Simulation summary

[GGA-PBEsol] NbSiC₂ (space group Pmc2₁, No. 26): DOS within ~0.2 eV of EF = 0.423 states/eV per atom
[WC] BaPtTeSe₆ (space group P312, No. 149): DOS within ~0.2 eV of EF = 0.444 states/eV per atom
[GGA-PBEsol] NbFe₂Al (space group P4/mmm, No. 123): DOS within ~0.2 eV of EF = 0.511 states/eV per atom, average electron speed at the Fermi level = 1.837 10⁵ m/s, Hill shear modulus = 108.7 GPa, E_Hill = 278.6 GPa, elastic stiffness constant C11 = 361.6 GPa, elastic stiffness constant C12 = 148.6 GPa
[HSE06] TiNiCu₄Al₂ (space group Pmmm, No. 47), (010) biaxial strain, ε = +2%: DOS within ~0.2 eV of EF = 0.412 states/eV per atom